Crystal, Symmetry, Case, Functional, Remark, Mean electron effective mass [electron masses]
CsRbPdBr3Cl3, C2, -, r²SCAN, doubtful, 0.66
GeSb2Se2Te2, R3m, -, PBE+D2, doubtful: the gap is so narrow that the bands may be inverted, 0.13
Sc₂AlN₃, "C2/m, No. 12", -, PBE, -, 0.29
ordered In₀.₅Al₀.₂₅Ga₀.₂₅N, "Pm, No. 6", -, GLLB-SC, -, 0.17
Sn₅ZnO₆, "Pm, No. 6", "sheet, 1L", r2SCAN+D3(BJ), -, 1.49
KNaTaAsO₆, "F4̄3m, No. 216", -, r²SCAN, -, 0.36
SnPtS₄, "P2/m, No. 10", "sheet, 2-layer slab", PBE+D3(BJ), -, 0.73
ordered WS₁.₅Se₀.₅, "Pm, No. 6", "sheet, 1L", rev-vdW-DF2, -, 0.33
Mg₂CdC₃N₆, "C2/m, No. 12", -, r²SCAN, -, 1.04
GaAlO3, R32, -, PBE, -, 0.31
ordered MoS₀.₂₅Se₁.₇₅, "Cm, No. 8", "sheet, 1L", r2SCAN+D3(BJ), -, 0.51
Mg₃TeSe₂, "Cmc2₁, No. 36", -, LDA, -, 0.16
LaY₅Al₂O₁₂, "Cm, No. 8", -, r²SCAN, -, 0.57
ordered Mg₀.₅Zn₀.₅GeO₃, "R3, No. 146", -, PBEsol, -, 0.28
boron nitride (BN), "P6̄m2, No. 187", -, r2SCAN+rVV10, -, 0.79
ordered GaTe₀.₁₂₅Se₀.₃₇₅S₀.₅, -, sheet, GLLB-SC, -, 0.35
ScHgGaO₄, "R3m, No. 160", -, PBEsol, -, 0.30
TeMoO₆, "P4mm, No. 99", -, PBEsol, -, 0.36
2H-WSSe, "P6₃mc, No. 186", "sheet, 3-layer slab", PBE, -, 0.60
ordered Sn₀.₅Si₀.₅O₂, "I4₁md, No. 109", -, PBEsol, -, 0.28
Mg₃Sn₂SiN₆, "P31m, No. 157", -, SCAN, -, 0.14
hafnium silicate (HfSiO₄), "I4₁md, No. 109", -, LAK, -, 1.43
KLaZrTiO₆, "I4̄, No. 82", -, AM05, -, 1.42
ZrSn2S6, C2/m, -, rev-vdW-DF2, -, 0.73
ordered AgI₀.₇₅Br₀.₂₅, "Pm3̄m, No. 221", -, GFN1-xTB (tight binding), -, 0.41
ordered Ga₀.₇₅Al₀.₂₅N, "Cm, No. 8", -, mBJ, -, 0.27
Ga4TeSeS2, Cm, -, MS2, doubtful, 0.41
K₂Bi₂SnS₆, "P3̄1m, No. 162", -, LDA, doubtful, 0.74
B₄PN₃, "P4̄3m, No. 215", -, PW91, -, 0.39
ordered AlP₀.₇₅As₀.₂₅, "R3m, No. 160", -, r²SCAN, -, 0.33
Sb2S3, Pnma, -, PBE+D3, -, 0.46
AlInGa₄As₆, "Cm, No. 8", -, PBEsol, -, 0.03